Computed values

formula & functional & remark & ideal work of separation [J/m2] \\
\hline
Pm-3m YbIn(100) on P4/nmm SmSF(001) & r²SCAN+rVV10 & this method failed a lab check: work of separation & 1.32 \\